Computed values

Ba8As5Te in I-4
functional: r2SCAN+rVV10
mean Bader charge (Ba): 1.28 e
mean Bader charge (As): -1.77 e
mean Bader charge (Te): -1.40 e

PuCdTlTe$_3$ in No. 63
functional: r2SCAN+rVV10
mean Bader charge (Tl): 0.53 e
mean Bader charge (Cd): 0.44 e
mean Bader charge (Pu): 1.57 e
mean Bader charge (Te): -0.85 e